Simulation summary

Compound, Space group, Functional, Result
ScRh3Ir2, P-3m1, r2SCAN, energy relative to the most stable decomposition products 15 meV per atom; DOS at the Fermi level 0.79 per eV per atom
NaOH·H2O, Cc, r2SCAN, energy relative to the most stable decomposition products 11 meV per atom
FeNi3O4, C2/m, r2SCAN+U, energy relative to the most stable decomposition products 44 meV per atom
SnTc2W, Fm-3m, r2SCAN, energy relative to the most stable decomposition products 23 meV per atom; DOS at the Fermi level 0.24 per eV per atom
Au2ScYSi2, P-6m2, r2SCAN, energy relative to the most stable decomposition products -2 meV per atom; DOS at the Fermi level 0.19 per eV per atom
PdCuSn2, P-3m1, r2SCAN, energy relative to the most stable decomposition products 8 meV per atom; DOS at the Fermi level 0.31 per eV per atom
LiTi2N3, Immm, r2SCAN, energy relative to the most stable decomposition products -18 meV per atom
ordered Cs0.5Rb0.5MgH3, Fm-3m, r2SCAN, energy relative to the most stable decomposition products 37 meV per atom
Tc3Ti, P4/mmm, r2SCAN, energy relative to the most stable decomposition products 30 meV per atom; DOS at the Fermi level 0.70 per eV per atom
Sr4SnW2O12, R-3, r2SCAN, energy relative to the most stable decomposition products 12 meV per atom
Co2NbYGe2Si2, Immm, r2SCAN, energy relative to the most stable decomposition products 28 meV per atom; DOS at the Fermi level 0.45 per eV per atom
ordered NaAu4In0.5Al3.5, P1, r2SCAN, energy relative to the most stable decomposition products 92 meV per atom; cohesive energy of the solid 3.54 eV per atom; DOS at the Fermi level 0.22 per eV per atom
TiBeK2O4, P21, r2SCAN, energy relative to the most stable decomposition products 43 meV per atom
Ti2SbS, P63/mmc, r2SCAN, energy relative to the most stable decomposition products 36 meV per atom
CdK2Ge2F12, P-4, r2SCAN, energy relative to the most stable decomposition products 20 meV per atom
ordered Hg0.25Zn0.75O, P21, r2SCAN+rVV10, energy relative to the most stable decomposition products 51 meV per atom